Relaxed structures from a DFT study of Cu on Ga's site in GaAlAs2 (P-4m2)

They can include metastable forms and reference structures, such as a clean host or a free molecule. Learned potentials proposed many of the starting structures, and made any amorphous part.

A periodic cell (Al12As24CuGa11, charge +1, net moment 1 μB), relaxed in HSE06:
48
Lattice="-4.0142 -8.0284 -5.6691 4.0142 -8.0284 5.6691 -8.0284 4.0142 5.6691" pbc="T T T"
Al -6.016 -6.048 -2.887
As -5.978 -4.025 -1.46
As -1.999 -4.003 -1.458
As -2.024 -12.059 -1.441
As -6.02 -8.036 -1.438
As -2.006 -8.037 -1.431
Ga -8.016 -8.035 -0.002
Ga -4.017 -8.033 -0.019
Ga -7.981 -4.031 -0.042
Ga -3.99 -4.017 -0.029
As 0.018 -14.101 1.378
As -4.027 -10.042 1.424
As 0.002 -10.038 1.418
As -8.004 -6.026 1.416
As -4.009 -6.024 1.399
As 0.004 -6.017 1.409
As -8.002 -2.015 1.405
As -4.007 -2.003 1.392
As 0.03 -1.97 1.371
Al -2.012 -10.036 2.812
Al 2.001 -6.055 2.828
Al -10.024 -6.018 2.797
Al -6.004 -6.023 2.817
Al -2.01 -6.016 2.805
Al -10.019 -2.028 2.79
Al -6.001 -2.013 2.809
Al -1.988 -1.989 2.78
Al -6.025 -10.065 2.857
As -6.016 -8.032 4.243
As -2.039 -8.022 4.228
As -6.002 -4.017 4.232
As -1.997 -4.007 4.213
As -5.996 -0.003 4.231
As -6.027 -12.044 4.35
As 2.024 -8.017 4.326
Ga -8.034 -8.044 5.619
Ga -0.029 -8.029 5.617
Ga -8.016 -4.013 5.624
Ga -8.012 0.014 5.61
Ga -4.019 -8.023 5.667
Ga -3.996 -4.003 5.651
Ga -0.008 -4.007 5.653
As -4.008 -6.004 7.097
As -0.019 -6.016 7.08
As -4.008 -2.02 7.103
Al -6.019 -5.976 8.5
Al -2.011 -5.994 8.518
Cu -4.022 -4.022 11.279

A periodic cell (Al12As24CuGa11, net moment 2 μB), relaxed in HSE06:
48
Lattice="-4.0142 -8.0284 -5.6691 4.0142 -8.0284 5.6691 -8.0284 4.0142 5.6691" pbc="T T T"
Al -6.015 -6.038 -2.876
As -5.983 -4.025 -1.452
As -2.026 -12.048 -1.433
As -6.023 -8.033 -1.438
As -2.012 -8.033 -1.436
As -1.998 -4.011 -1.448
Ga -0.014 -12.046 -0.016
Ga -8.02 -8.036 0.01
Ga -4.019 -8.032 -0.009
Ga -7.989 -4.025 -0.028
Ga -3.994 -4.015 -0.016
As 0.008 -14.088 1.373
As -4.029 -10.036 1.43
As 0 -10.031 1.431
As -8.011 -6.023 1.421
As -4.014 -6.022 1.409
As 0.003 -6.021 1.424
As -8.011 -2.018 1.416
As -4.015 -2.006 1.404
As 0.016 -1.982 1.367
Al -2.015 -10.032 2.831
Al -10.041 -6.019 2.803
Al -6.012 -6.025 2.834
Al -2.014 -6.017 2.826
Al -10.037 -2.018 2.8
Al -6.009 -2.011 2.828
Al -1.991 -1.995 2.794
Al -6.024 -10.065 2.88
Al 2.002 -9.993 2.861
Al 2 -6.054 2.859
As -2.048 -8.022 4.242
As -6.014 -4.016 4.243
As -2.008 -4.004 4.227
As -6.004 -0.004 4.239
As -6.026 -12.044 4.344
As -6.026 -8.028 4.254
As 2.01 -8.021 4.331
Ga -0.035 -8.027 5.64
Ga -8.029 -4.013 5.65
Ga -8.018 0.003 5.642
Ga -4.031 -8.021 5.69
Ga -4.007 -4.006 5.676
Ga -0.012 -4.007 5.669
As -4.014 -6.006 7.113
As -0.023 -6.018 7.088
As -4.01 -2.015 7.116
Al -2.011 -5.99 8.542
Cu -4.023 -4.019 11.291

A periodic cell (Al12As24CuGa11, charge -1, net moment 1 μB), relaxed in HSE06:
48
Lattice="-4.0142 -8.0284 -5.6691 4.0142 -8.0284 5.6691 -8.0284 4.0142 5.6691" pbc="T T T"
Al -2.022 -10.05 -2.837
Al -6.005 -6.017 -2.843
Al -2.016 -6.009 -2.838
As -2.004 -12.072 -1.437
As -6.035 -8.027 -1.424
As -2.001 -8.029 -1.434
As -6.008 -4.008 -1.422
As -1.994 -3.985 -1.43
Ga -8.056 -4.012 -0.051
Ga -0.005 -12.122 0.003
Ga -4.014 -8.022 -0.015
Ga -4 -3.997 -0.004
Ga 0.005 -3.938 0.011
As 0.004 -14.135 1.436
As 0.001 -10.062 1.401
As -4.008 -10.03 1.401
As -8.035 -6.009 1.418
As -4.019 -6.017 1.416
As -0.006 -6 1.404
As -8.031 -2.013 1.417
As -4.009 -1.993 1.422
As 0.003 -1.921 1.437
Al -6 -10.087 2.838
Al -2.003 -10.041 2.822
Al 1.995 -9.988 2.839
Al 1.989 -6.073 2.838
Al -6.031 -6.029 2.832
Al -2.009 -6.023 2.829
Al -6.023 -1.993 2.827
Al -1.987 -2.011 2.833
As -6.03 -8.051 4.232
As -2.025 -8.033 4.237
As -6.021 -4.011 4.237
As -6.022 0.022 4.237
As -6.067 -12.039 4.277
As 2.053 -8.028 4.276
As -2.013 -4.023 4.25
Ga 0.028 -8.034 5.611
Ga -4.028 -8.029 5.669
Ga -8.032 -4.014 5.661
Ga -4.017 -4.02 5.682
Ga 0.011 -4.028 5.666
Ga -4.022 0 5.68
As -4.011 -6.027 7.104
As 0.009 -6.044 7.075
As -4.014 -2.012 7.101
Al -1.98 -5.971 8.509
Cu -4.013 -4.017 11.316

A periodic cell (Al12As24CuGa11, charge -2), relaxed in HSE06:
48
Lattice="-4.0142 -8.0284 -5.6691 4.0142 -8.0284 5.6691 -8.0284 4.0142 5.6691" pbc="T T T"
Al -2.062 -10.071 -2.857
Al -5.96 -5.997 -2.867
Al -2.06 -5.984 -2.847
As -2.005 -8.029 -1.462
As -1.993 -12.067 -1.428
As -6.025 -8.026 -1.45
As -6.017 -4.007 -1.418
As -1.977 -3.989 -1.42
Ga -8.07 -4.005 -0.051
Ga -4.009 -8.025 -0.029
Ga -0.017 -8.027 -0.01
Ga -3.995 -3.993 -0.013
Ga -0.014 -12.095 0.056
Ga 0.005 -3.969 0.058
As 0.012 -14.112 1.388
As -4.011 -10.027 1.402
As -0.003 -10.034 1.402
As -8.043 -6.011 1.417
As -4.019 -6.017 1.411
As -0.003 -6.026 1.413
As -8.047 -2.011 1.426
As -4 -1.997 1.425
As 0.004 -1.949 1.385
Al -2.004 -10.035 2.827
Al -6.035 -6.032 2.83
Al -2.008 -6.028 2.833
Al -6.023 -1.991 2.822
Al -1.948 -2.026 2.808
Al -6.001 -10.087 2.855
Al 1.982 -9.982 2.859
Al 1.989 -6.082 2.86
As -6.045 -8.041 4.241
As -2.024 -8.032 4.247
As -6.022 -4.011 4.235
As -6.03 0.013 4.239
As -6.076 -12.043 4.272
As 2.075 -8.035 4.278
As -2.021 -4.022 4.253
Ga 0.049 -8.033 5.609
Cu -8.02 -12.043 5.663
Ga -4.036 -8.028 5.673
Ga -4.021 -4.026 5.693
Ga 0.013 -4.032 5.664
Ga -4.014 0 5.664
As -4.016 -6.033 7.117
As 0.022 -6.044 7.079
As -4.013 -2.006 7.102
Al -1.971 -5.97 8.519

A periodic cell (Al12As24CuGa11), relaxed in HSE06:
48
Lattice="-4.0142 -8.0284 -5.6691 4.0142 -8.0284 5.6691 -8.0284 4.0142 5.6691" pbc="T T T"
Al -6.03 -6.028 -2.838
As -2.015 -12.083 -1.446
As -6.04 -8.027 -1.41
As -2 -8.029 -1.419
As -6.005 -4.003 -1.427
As -2.008 -3.977 -1.439
Ga -8.05 -4.02 -0.059
Ga -4.017 -8.02 -0.014
Ga -4.006 -3.999 -0.007
As 0.004 -10.075 1.399
As -4.01 -10.035 1.396
As -8.031 -6.01 1.419
As -4.022 -6.016 1.413
As -0.009 -5.989 1.4
As -8.024 -2.011 1.409
As -4.014 -1.991 1.419
As -0.003 -14.143 1.459
As 0.002 -1.91 1.458
Al -6.002 -10.096 2.823
Al -2.006 -10.043 2.807
Al 1.993 -6.079 2.817
Al -10.032 -6.024 2.834
Al -6.029 -6.029 2.825
Al -2.014 -6.022 2.817
Al -10.025 -2.009 2.827
Al -6.023 -1.994 2.821
Al -2.006 -1.999 2.836
As -6.024 -8.06 4.225
As -2.022 -8.035 4.229
As -6.016 -4.013 4.233
As -2.006 -4.027 4.241
As -6.018 0.029 4.235
As -6.076 -12.038 4.299
As 2.058 -8.027 4.293
Ga -8.031 -8.121 5.632
Ga 0.02 -8.037 5.602
Ga -8.021 -4.013 5.647
Ga -8.025 0.087 5.643
Ga -4.022 -8.032 5.654
Ga -4.01 -4.016 5.665
Ga 0.007 -4.028 5.659
Ga -4.026 0 5.683
As -4.005 -6.025 7.093
As 0 -6.043 7.071
As -4.012 -2.019 7.096
Al -6.022 -5.97 8.487
Al -1.986 -5.967 8.497
Cu -4.013 -4.018 11.316

A periodic cell (Al12As24CuGa11, charge +2, net moment 2 μB), relaxed in HSE06:
48
Lattice="-4.0142 -8.0284 -5.6691 4.0142 -8.0284 5.6691 -8.0284 4.0142 5.6691" pbc="T T T"
Cu -4.006 -8.03 -5.633
Al -6.031 -6.032 -2.843
As -2.017 -12.039 -1.407
As -6.018 -8.037 -1.423
As -2.014 -8.038 -1.411
As -6.036 -4.012 -1.419
As -2.027 -4.015 -1.429
Ga -4.021 -8.028 -0.002
Ga -8.05 -4.027 0.007
Ga -4.024 -4.022 -0.005
As -0.015 -14.064 1.402
As -4.026 -10.04 1.437
As 0.007 -10.023 1.45
As -8.026 -6.033 1.428
As -4.012 -6.024 1.423
As 0.01 -6.025 1.44
As -8.03 -2.004 1.42
As -4.014 -2.008 1.418
As 0.001 -2.003 1.39
Al -6.042 -10.027 2.834
Al -2.015 -10.039 2.828
Al -10.039 -6.015 2.811
Al -6.014 -6.021 2.822
Al -2.006 -6.014 2.823
Al -10.038 -2.032 2.81
Al -6.021 -2.021 2.814
Al -2.005 -2.001 2.808
As -1.985 -8.027 4.24
As -6.016 -4.017 4.239
As -1.998 -4.011 4.237
As -6.015 -0.01 4.237
As -6.088 -12.044 4.287
As -6.008 -8.026 4.253
As 2.066 -8.015 4.291
Ga -8.019 -8.018 5.636
Ga -8.017 -4.011 5.636
Ga -4.007 -4.006 5.646
Ga -8.027 -0.014 5.618
Ga -3.994 -8.033 5.656
Ga 0.016 -8.024 5.682
Ga -0.01 -4.004 5.667
Ga -4.012 0.001 5.655
As -4.01 -6.016 7.074
As -0.012 -6.003 7.106
As -4.009 -2.011 7.082
Al -5.99 -6.023 8.494
Al -2.033 -6.028 8.498
Al -5.995 -1.987 8.494

A periodic cell (Al12As24CuGa11, charge +1, net moment 3 μB), relaxed in HSE06:
48
Lattice="-4.0142 -8.0284 -5.6691 4.0142 -8.0284 5.6691 -8.0284 4.0142 5.6691" pbc="T T T"
Cu -4.006 -8.031 -5.633
Al -6.024 -6.029 -2.85
As -2.012 -12.036 -1.418
As -6.014 -8.036 -1.44
As -2.014 -8.037 -1.43
As -6.036 -4.016 -1.432
As -2.023 -4.02 -1.437
Ga -4.018 -8.03 -0.006
Ga -8.05 -4.025 0.007
Ga -4.023 -4.021 -0.007
As -0.011 -14.054 1.382
As -4.024 -10.04 1.427
As 0.008 -10.02 1.44
As -8.027 -6.033 1.416
As -4.01 -6.025 1.412
As 0.012 -6.033 1.433
As -8.03 -2.006 1.412
As -4.014 -2.01 1.411
As -0.001 -2.014 1.373
Al -6.04 -10.027 2.834
Al -2.013 -10.038 2.829
Al -10.045 -6.019 2.806
Al -6.014 -6.021 2.82
Al -2.005 -6.016 2.825
Al -10.043 -2.025 2.806
Al -6.021 -2.02 2.816
Al -2.001 -2.006 2.806
As -6.011 -8.023 4.24
As -1.988 -8.027 4.233
As -6.02 -4.018 4.23
As -2.002 -4.011 4.23
As -6.019 -0.013 4.229
As -6.08 -12.043 4.267
As 2.061 -8.021 4.279
Ga -8.02 -8.011 5.647
Ga -8.022 -4.013 5.642
Ga -8.029 -0.023 5.634
Ga -4.011 0 5.649
Ga -4 -8.032 5.658
Ga 0.014 -8.024 5.686
Ga -4.012 -4.009 5.65
Ga -0.009 -4.006 5.664
As -4.011 -6.018 7.069
As -0.012 -6.003 7.098
As -4.009 -2.008 7.072
Al -5.994 -6.025 8.5
Al -2.033 -6.029 8.503
Al -5.995 -1.992 8.5

A periodic cell (Al12As24CuGa11, charge +1, net moment 1 μB), relaxed in HSE06:
48
Lattice="-4.0142 -8.0284 -5.6691 4.0142 -8.0284 5.6691 -8.0284 4.0142 5.6691" pbc="T T T"
Al -6.012 -6.04 -2.851
As -2.015 -12.079 -1.421
As -6.022 -8.034 -1.415
As -2.004 -8.035 -1.406
As -6.028 -4.016 -1.429
As -2.016 -3.975 -1.424
Ga -4.018 -8.028 0
Ga -8.057 -4.025 -0.009
Ga -4.018 -4.01 -0.005
As 0.042 -14.113 1.445
As -4.039 -10.05 1.426
As -0.012 -10.059 1.409
As -8.024 -6.027 1.428
As -4.02 -6.021 1.417
As -0.013 -6 1.406
As -8.018 -2.006 1.42
As -3.996 -1.991 1.407
As 0.054 -1.948 1.433
Al -6.055 -10.048 2.83
Al -2.022 -10.043 2.814
Al -10.017 -6.029 2.848
Al -6.019 -6.023 2.825
Al -2.012 -6.017 2.817
Al 1.984 -6.045 2.805
Al -10.011 -2.007 2.847
Al -6.006 -2.004 2.812
Al -1.981 -1.992 2.809
As -6.019 -8.039 4.243
As -2.001 -8.032 4.228
As 2.065 -8.017 4.242
As -6.017 -4.012 4.233
As -2 -4.013 4.23
As -6.02 0.004 4.241
As -6.074 -12.05 4.29
Ga -8.028 -8.088 5.635
Ga -4 -8.037 5.648
Ga 0.035 -8.025 5.618
Ga -8.02 -4.01 5.641
Ga -4.01 -4.007 5.647
Ga -8.026 0.054 5.635
Cu 3.968 -8.034 5.655
Ga -0.006 -4.019 5.661
Ga -4.016 0.004 5.663
As -4.024 -6.02 7.073
As -0.002 -6.02 7.093
As -4.031 -2.013 7.081
Al -6.032 -5.989 8.473
Al -2.028 -6.019 8.489

A periodic cell (Al12As24CuGa11, charge +2), relaxed in DD-RSH-CAM with forces of up to 0.11 eV/Å left:
48
Lattice="-4.0142 -8.0284 -5.6691 4.0142 -8.0284 5.6691 -8.0284 4.0142 5.6691" pbc="T T T"
Al -6.036 -6.069 -2.903
As -5.955 -4.042 -1.478
As -2.002 -4.037 -1.473
As -2.037 -12.026 -1.42
As -6.018 -8.047 -1.444
As -2.022 -8.045 -1.438
Ga -8.012 -8.041 0.004
Ga -4.023 -8.038 -0.012
Ga -7.935 -4.047 -0.028
Ga -3.983 -4.035 -0.032
As -0.007 -14.059 1.339
As 0.008 -2.033 1.328
As -7.999 -6.039 1.434
As -4.01 -6.029 1.411
As -7.996 -2.02 1.413
As -4.019 -2.019 1.394
As -4.043 -10.036 1.466
As 0 -9.993 1.475
As 0.012 -6.039 1.456
Al -2.026 -10.027 2.839
Al -10.045 -6.008 2.769
Al -5.998 -6.016 2.828
Al -2.018 -6.008 2.816
Al -10.03 -2.056 2.758
Al -6 -2.032 2.816
Al -1.997 -1.988 2.762
Al -6.038 -10.043 2.904
Al 2.015 -9.996 2.878
Al 2.014 -6.026 2.868
As -2.067 -8.008 4.246
As -6.003 -4.02 4.248
As -2.006 -3.994 4.213
As -5.99 -0.027 4.232
As -6.025 -8.007 4.27
As -5.996 -12.036 4.399
As 1.991 -7.998 4.395
Ga -8.046 -7.97 5.637
Ga -8.023 -4.007 5.626
Ga -8.014 -0.055 5.598
Ga -4.038 -8.01 5.701
Ga -0.081 -8.025 5.652
Ga -3.999 -3.993 5.668
Ga -0.032 -3.981 5.667
As -4.015 -5.986 7.136
As -0.054 -5.992 7.106
As -4.003 -2.017 7.138
Al -2.036 -6 8.564
Cu -4.011 -4.028 11.289

A periodic cell (Al12As24CuGa11, charge +1, net moment 1 μB), relaxed in DD-RSH-CAM with forces of up to 0.10 eV/Å left:
48
Lattice="-4.0142 -8.0284 -5.6691 4.0142 -8.0284 5.6691 -8.0284 4.0142 5.6691" pbc="T T T"
Al -6.015 -6.047 -2.89
As -5.977 -4.026 -1.466
As -1.997 -4.001 -1.466
As -2.024 -12.06 -1.448
As -6.02 -8.035 -1.443
As -2.007 -8.036 -1.439
Ga -8.017 -8.033 -0.003
Ga -4.016 -8.036 -0.019
Ga -7.977 -4.033 -0.04
Ga -3.988 -4.014 -0.032
As 0.02 -14.085 1.386
As -4.028 -10.044 1.432
As 0.002 -10.034 1.421
As -8.004 -6.028 1.426
As -4.01 -6.022 1.401
As 0.003 -6.021 1.416
As -8.002 -2.013 1.41
As -4.006 -2.003 1.401
As 0.03 -1.988 1.377
Al -2.01 -10.036 2.811
Al 2.005 -9.986 2.832
Al 1.999 -6.059 2.829
Al -10.028 -6.019 2.797
Al -6.002 -6.022 2.817
Al -2.011 -6.016 2.804
Al -10.019 -2.025 2.79
Al -6.001 -2.014 2.809
Al -1.984 -1.989 2.78
Al -6.027 -10.067 2.858
As -6.018 -8.031 4.235
As -2.041 -8.022 4.223
As -5.999 -4.016 4.229
As -2 -4.007 4.208
As -5.997 -0.004 4.223
As -6.019 -12.043 4.345
As 2.02 -8.017 4.32
Ga -8.035 -8.039 5.618
Ga -0.03 -8.03 5.615
Ga -8.016 -4.012 5.622
Ga -0.008 -4.007 5.65
Ga -8.013 0.005 5.608
Ga -4.022 -8.022 5.666
Ga -3.995 -4.005 5.655
As -4.009 -6.008 7.108
As -0.02 -6.016 7.084
As -4.01 -2.018 7.109
Al -2.008 -5.99 8.521
Cu -4.019 -4.022 11.286

A periodic cell (Al12As24CuGa11), relaxed in DD-RSH-CAM:
48
Lattice="-4.0142 -8.0284 -5.6691 4.0142 -8.0284 5.6691 -8.0284 4.0142 5.6691" pbc="T T T"
Al -6.002 -6.014 -2.862
As -2.012 -8.029 -1.454
As -2.019 -12.051 -1.441
As -6.018 -8.03 -1.445
As -5.996 -4.009 -1.435
As -1.996 -4.007 -1.439
Ga -8.01 -8.042 0.009
Ga -4.012 -8.027 -0.02
Ga -7.994 -4.012 -0.016
Ga -3.995 -4.01 -0.012
As 0.001 -14.038 1.41
As -4.021 -10.033 1.415
As -0.005 -10.036 1.422
As -8.017 -6.022 1.425
As -4.013 -6.022 1.419
As -0.004 -6.025 1.419
As -8.016 -2.008 1.438
As -4.015 -2.004 1.423
As 0.002 -2.013 1.408
Al -2.016 -10.032 2.821
Al 1.994 -10.004 2.842
Al 1.99 -6.056 2.845
Al -10.049 -6.032 2.802
Al -6.016 -6.024 2.83
Al -2.01 -6.024 2.827
Al -10.05 -1.998 2.805
Al -6.009 -2.006 2.835
Al -1.988 -2.016 2.809
Al -6.004 -10.064 2.856
As -6.025 -8.028 4.243
As -2.046 -8.03 4.243
As -6.02 -4.017 4.244
As -2.014 -4.018 4.238
As -6.004 -0.002 4.249
As -5.993 -12.039 4.291
As 1.976 -8.032 4.281
Ga -8.041 -8.031 5.648
Ga -0.032 -8.027 5.647
Ga -8.04 -4.016 5.646
Ga -4.032 -8.02 5.686
Ga -4.012 -4.014 5.677
Ga -0.003 -4.022 5.663
Ga -8.021 0.004 5.653
As -4.012 -6.011 7.125
As -0.009 -6.029 7.1
As -4.012 -2.021 7.125
Al -1.991 -5.992 8.53
Cu -4.014 -4.014 11.288

A periodic cell (Al12As24CuGa11, charge -1, net moment 1 μB), relaxed in DD-RSH-CAM:
48
Lattice="-4.0142 -8.0284 -5.6691 4.0142 -8.0284 5.6691 -8.0284 4.0142 5.6691" pbc="T T T"
Al -2.017 -10.048 -2.829
Al -6.002 -6.008 -2.839
Al -2.02 -6 -2.832
As -2.005 -12.063 -1.441
As -6.027 -8.024 -1.434
As -1.995 -8.022 -1.44
As -6.011 -4.006 -1.425
As -1.999 -3.992 -1.433
Ga -0.013 -12.1 0.02
Ga -4.007 -8.02 -0.016
Ga -0.006 -8.031 0.008
Cu -12.039 -4.016 0.002
Ga -8.042 -4.007 -0.031
Ga -4.002 -4.002 0
Ga -0.002 -3.959 0.021
As 0.005 -14.09 1.446
As -0.001 -10.061 1.407
As -4.008 -10.028 1.404
As -8.035 -6.012 1.42
As -4.018 -6.019 1.428
As -0.007 -6.002 1.404
As -8.032 -2.011 1.428
As -4.011 -1.994 1.426
As 0.009 -1.971 1.451
Al -6.001 -10.065 2.831
Al -2.004 -10.037 2.825
Al 1.993 -10.01 2.829
Al 1.985 -6.051 2.831
Al -6.033 -6.029 2.836
Al -2.003 -6.026 2.832
Al -6.021 -1.998 2.834
Al -1.988 -2.013 2.833
As -6.016 -12.047 4.223
As -6.037 -8.045 4.232
As -2.022 -8.035 4.238
As 2.011 -8.031 4.221
As -6.026 -4.014 4.236
As -2.013 -4.02 4.24
As -6.025 0.014 4.235
Ga 0.021 -8.033 5.625
Ga -4.03 -8.033 5.666
Ga -4.017 -4.019 5.677
Ga 0.008 -4.029 5.666
Ga -4.017 -0.002 5.672
As -4.012 -6.029 7.098
As 0.013 -6.045 7.081
As -4.016 -2.01 7.102
Al -1.983 -5.997 8.496

A periodic cell (Al12As24CuGa11, charge -2), relaxed in DD-RSH-CAM:
48
Lattice="-4.0142 -8.0284 -5.6691 4.0142 -8.0284 5.6691 -8.0284 4.0142 5.6691" pbc="T T T"
Al -2.062 -10.074 -2.853
Al -5.963 -5.994 -2.863
Al -2.057 -5.98 -2.844
As -6.024 -8.026 -1.454
As -2.005 -8.029 -1.47
As -1.989 -12.07 -1.431
As -6.019 -4.005 -1.42
As -1.972 -3.986 -1.423
Ga -4.007 -8.025 -0.03
Ga -0.018 -8.025 -0.014
Ga -8.069 -4.007 -0.048
Ga -3.994 -3.991 -0.014
Ga -0.012 -12.095 0.058
Ga 0.007 -3.971 0.059
As 0.012 -14.107 1.403
As -4.008 -10.027 1.406
As -0.005 -10.031 1.401
As -8.044 -6.013 1.426
As -4.02 -6.015 1.413
As -0.006 -6.029 1.418
As -8.048 -2.009 1.429
As -4 -1.998 1.434
As 0.004 -1.956 1.397
Al -2.002 -10.035 2.827
Al -6.032 -6.031 2.831
Al -2.011 -6.028 2.833
Al -6.025 -1.992 2.822
Al -1.948 -2.029 2.813
Al -6 -10.086 2.85
Al 1.977 -9.983 2.856
Al 1.988 -6.081 2.856
As -6.048 -8.042 4.234
As -2.024 -8.033 4.243
As -6.019 -4.011 4.23
As -6.032 0.013 4.232
As -6.068 -12.043 4.26
As 2.068 -8.035 4.266
As -2.026 -4.024 4.25
Ga 0.048 -8.037 5.609
Cu -8.019 -12.043 5.664
Ga -4.038 -8.027 5.671
Ga -4.021 -4.028 5.698
Ga 0.013 -4.03 5.662
Ga -4.015 0.003 5.662
As -4.016 -6.037 7.126
As 0.025 -6.044 7.079
As -4.014 -2.001 7.104
Al -1.966 -5.971 8.515

A periodic cell (Al12As24CuGa11), relaxed in DD-RSH-CAM:
48
Lattice="-4.0142 -8.0284 -5.6691 4.0142 -8.0284 5.6691 -8.0284 4.0142 5.6691" pbc="T T T"
Al -2.005 -10.041 -2.833
Al -6.034 -6.026 -2.837
As -2.014 -12.086 -1.453
As -6.041 -8.026 -1.413
As -1.999 -8.028 -1.426
As -6.004 -4.001 -1.431
As -2.005 -3.974 -1.446
Ga -8.051 -4.022 -0.062
Ga -4.015 -8.021 -0.015
Ga -4.003 -3.996 -0.009
As 0.004 -10.074 1.399
As -4.008 -10.035 1.401
As -8.031 -6.01 1.428
As -4.023 -6.014 1.414
As -0.011 -5.99 1.405
As -8.023 -2.011 1.411
As -4.014 -1.99 1.427
As -0.003 -14.128 1.476
As 0.001 -1.925 1.47
Al -6 -10.098 2.822
Al -2.004 -10.043 2.806
Al 1.99 -6.082 2.815
Al -6.027 -6.027 2.825
Al -2.016 -6.024 2.816
Al -10.021 -2.006 2.829
Al -6.024 -1.995 2.821
Al -2.006 -2.001 2.84
As -6.027 -8.06 4.216
As -2.023 -8.036 4.225
As -6.012 -4.013 4.23
As -2.009 -4.03 4.237
As -6.02 0.029 4.227
As -6.075 -12.036 4.292
As 2.058 -8.027 4.284
Ga -8.032 -8.121 5.63
Ga 0.023 -8.039 5.597
Ga -8.02 -4.012 5.645
Ga -8.025 0.084 5.642
Ga -4.024 -8.03 5.651
Ga -4.01 -4.019 5.669
Ga 0.008 -4.027 5.656
Ga -4.029 0.002 5.682
As -4.004 -6.03 7.103
As 0 -6.045 7.072
As -4.013 -2.016 7.102
Al -6.027 -5.967 8.485
Al -1.982 -5.963 8.498
Cu -4.013 -4.017 11.33

A periodic cell (Al12As24CuGa11), relaxed in DD-RSH-CAM:
48
Lattice="-4.0142 -8.0284 -5.6691 4.0142 -8.0284 5.6691 -8.0284 4.0142 5.6691" pbc="T T T"
Al -2.006 -10.044 -2.83
Al -6.022 -6.013 -2.837
Al -2.011 -6.008 -2.839
As -2.007 -12.07 -1.441
As -6.034 -8.025 -1.425
As -1.996 -8.024 -1.431
As -6.011 -4.003 -1.422
As -2.001 -3.987 -1.436
Ga -0.007 -12.106 -0.009
Ga -4.012 -8.021 -0.02
Ga -8.038 -4.014 -0.035
Ga -4.003 -4.001 -0.007
As -0.001 -10.063 1.406
As -4.008 -10.032 1.404
As -8.031 -6.015 1.428
As -4.021 -6.018 1.422
As -0.01 -5.999 1.407
As -8.032 -2.008 1.423
As -4.014 -1.994 1.429
As -0.006 -14.091 1.465
As 0.012 -1.963 1.462
Al -6.004 -10.074 2.817
Al -2.004 -10.041 2.813
Al -6.028 -6.029 2.83
Al -2.01 -6.023 2.82
Al 1.99 -6.049 2.811
Al -6.025 -2 2.826
Al -1.996 -2.007 2.831
As -6.018 -12.052 4.234
As -6.034 -8.053 4.225
As -2.022 -8.034 4.23
As 2.009 -8.026 4.225
As -6.019 -4.015 4.235
As -2.01 -4.023 4.237
As -6.024 0.016 4.233
Ga 0.014 -8.039 5.614
Ga -4.028 -8.033 5.652
Ga -8.025 -4.014 5.659
Ga -4.012 -4.02 5.666
Ga 0.006 -4.026 5.656
Ga -4.022 0.001 5.671
Ga -8.028 0.059 5.664
As -4.008 -6.031 7.096
As 0.01 -6.044 7.074
As -4.014 -2.013 7.097
Al -6.03 -5.994 8.481
Al -1.982 -5.998 8.483
Cu -4.013 -4.015 11.323

A periodic cell (Al12As24CuGa11, charge +2, net moment 2 μB), relaxed in DD-RSH-CAM with forces of up to 0.10 eV/Å left:
48
Lattice="-4.0142 -8.0284 -5.6691 4.0142 -8.0284 5.6691 -8.0284 4.0142 5.6691" pbc="T T T"
Cu -4.007 -8.031 -5.633
Al -6.033 -6.031 -2.842
As -2.014 -12.039 -1.41
As -6.018 -8.037 -1.428
As -2.014 -8.038 -1.418
As -6.039 -4.011 -1.423
As -2.025 -4.015 -1.436
Ga -4.019 -8.03 -0.003
Ga -8.054 -4.029 0.008
Ga -4.024 -4.02 -0.008
As -0.016 -14.056 1.417
As -4.026 -10.041 1.445
As -8.026 -6.034 1.438
As -4.012 -6.023 1.424
As 0.01 -6.027 1.448
As -8.029 -2.002 1.424
As -4.014 -2.01 1.426
As 0.001 -2.014 1.401
As 0.008 -10.019 1.454
Al -6.043 -10.027 2.834
Al -2.013 -10.038 2.828
Al -10.041 -6.017 2.813
Al -6.011 -6.021 2.822
Al -2.007 -6.014 2.823
Al -10.037 -2.031 2.81
Al -6.022 -2.022 2.814
Al -2.003 -2.002 2.809
As -6.009 -8.024 4.246
As -1.981 -8.026 4.235
As -6.013 -4.018 4.234
As -2 -4.012 4.232
As -6.017 -0.012 4.23
As -6.083 -12.044 4.273
As 2.061 -8.013 4.275
Ga -8.017 -8.017 5.64
Ga -8.017 -4.01 5.634
Ga -4.007 -4.007 5.648
Ga -8.027 -0.017 5.62
Ga -3.994 -8.032 5.653
Ga 0.021 -8.025 5.681
Ga -0.01 -4.002 5.665
Ga -4.014 0.003 5.653
As -4.01 -6.019 7.081
As -0.013 -6.002 7.11
As -4.009 -2.008 7.085
Al -5.991 -6.023 8.495
Al -2.032 -6.029 8.498
Al -5.995 -1.984 8.493

A periodic cell (Al12As24CuGa11, charge +2, net moment 2 μB), relaxed in DD-RSH-CAM:
48
Lattice="-4.0142 -8.0284 -5.6691 4.0142 -8.0284 5.6691 -8.0284 4.0142 5.6691" pbc="T T T"
Cu -4.001 -8.04 -5.652
Al -6.039 -6.028 -2.84
As -2.007 -12.056 -1.406
As -6.021 -8.04 -1.425
As -2.011 -8.037 -1.43
As -6.02 -4.006 -1.42
As -2.005 -4.004 -1.428
Ga -4.023 -12.027 -0.005
Ga -4.013 -8.025 -0.014
Ga -8.053 -4.027 -0.038
Ga -4.008 -4.025 -0.015
As -4.021 -10.031 1.438
As 0.001 -10.014 1.445
As -8.031 -6.028 1.427
As -4.013 -6.027 1.426
As 0.007 -6.034 1.437
As -8.029 -2.009 1.415
As -4.01 -2.007 1.411
As -0.006 -14.011 1.464
As -0.006 -2.059 1.453
Al -6.029 -10.03 2.833
Al -2.015 -10.03 2.826
Al -10.041 -6.031 2.821
Al -6.021 -6.018 2.816
Al -2.009 -6.019 2.818
Al -10.027 -2.014 2.818
Al -6.019 -2.016 2.8
Al -2.017 -2.014 2.821
As -6.045 -12.039 4.245
As -1.998 -8.022 4.249
As -6.017 -4.014 4.231
As -2.009 -4.025 4.248
As -6.016 -0.011 4.229
As -6.019 -8.022 4.252
As 2.074 -8.016 4.285
Ga 0.027 -8.03 5.628
Ga -8.023 -4.008 5.633
Ga -8.021 -0.012 5.636
Ga -8.025 -8.014 5.656
Ga -4.009 -8.026 5.655
Ga -4.019 -4.009 5.656
Ga -4.019 0 5.656
As -4.021 -6.016 7.1
As -0.007 -6.019 7.097
As -4.013 -2.013 7.099
Al -6.02 -5.997 8.504
Al -2.021 -6.019 8.492
Al -6.017 -2.014 8.5
